DFT results

Compound, Symmetry, Method, Remark, E_form [eV/atom], measured
BaPtGa, P-6m2, PET-MAD-S 1.6 (machine-learned potential), -, -0.9, -
Pb3Be2S5, "R-3m, rhombohedral", DFT (PBEsol), -, -0.4, -
BeHgCdO3, "Imm2, orthorhombic", rSCAN, doubtful: it includes the strain energy of another functional's geometry, -1.3, -
BeMg3S2Se2, "R3m, rhombohedral", r2SCAN meta-GGA, -, -1.4, -
Hg2GeSiAs4, "I-4, tetragonal", revTPSS, doubtful: it includes the strain energy of another functional's geometry, 0.1, -
AlPbP, "R3m, rhombohedral", r2SCAN meta-GGA, -, -0.3, -
Cs2K2ZnSb2, "R-3m, rhombohedral", HSE06 hybrid DFT, -, -0.5, -
CuNiH3, "Pm-3m, cubic", RPA@r2SCAN, -, 0.3, -
Ta2Cu, "P21/m, monoclinic", MACE-MPA-0 (machine-learned potential), -, 0.1, -
Hf4Te3Se, "C2, monoclinic", RPA@r2SCAN, -, -0.8, -
Y2Ga2Se, "R-3m, rhombohedral", BLYP, doubtful: it includes the strain energy of another functional's geometry, -1.1, -
K2ScInO4, "P2/m, monoclinic", vdW-DF-cx, -, -2.3, -
Tl2ThSnS4, "P2/m, monoclinic", HSE06 hybrid DFT, -, -1.1, -
ZrO2, C2/m, r2SCAN meta-GGA, -, -3.7, ZrO2 (phase not stated): formation enthalpy -3.8023 eV/atom (298 K)
LuNbSe4, P2/c, HSE06 hybrid DFT, -, -1.2, -
Tl4Au4Se2TeS, Imm2, r2SCAN meta-GGA, -, -0.3, -
TiNb2RuN4, "Pmm2, orthorhombic", DFT (PBEsol), -, -1.0, -
CaIrO3-type magnesium metasilicate, -, HSE06+D3(BJ), doubtful: it includes the strain energy of another functional's geometry, -2.9, "MgSiO3 (I): formation enthalpy -1548.9 kJ/mol, or -3.2107 eV/atom (298.15 K, HF solution calorimetry)"
InGa5Sb6, "P31m, trigonal", DFT-LDA, doubtful: it includes the strain energy of another functional's geometry, -0.1, -
Sn4S3Se, Pmmm, PET-OMat-S (machine-learned potential), -, -0.4, -
CsKRb2Mg4P4, I4mm, r2SCAN meta-GGA, -, -0.8, -
SrAuBi, "P63/mmc, hexagonal", optB88-vdW, -, -0.8, -
CsKAgSb, "P21/m, monoclinic", MACE-MPA-0 (machine-learned potential), -, -0.4, -
Na5InO4, "C2/m, monoclinic", r2SCAN meta-GGA, -, -1.5, -
CdZn7S7Se, "P3m1, trigonal", rMS-RPBEl, doubtful: it includes the strain energy of another functional's geometry, -0.6, -
Zn5S2SeTe2, "R3m, rhombohedral", r2SCAN meta-GGA, -, -0.7, -
NaLiTiTeO6, "R3, rhombohedral", DFT (PBEsol), -, -2.0, -
BaCu2Al, R-3m, RPA@r2SCAN, -, -0.2, -
Au3In2Sn, "R32, rhombohedral", TM, doubtful: it relaxed to a cell whose proportions differ from the given one's by over 8%, -0.1, -
Ba3SrO4, "Cmmm, orthorhombic", HSE06 hybrid DFT, -, -2.6, -
BaSr2MgTe4, P2/m, PBEsol+D3(BJ), doubtful: it includes the strain energy of another functional's geometry, -1.4, -
La2AgAuIn2Ga4, C2, r2SCAN+SOC, -, -0.6, -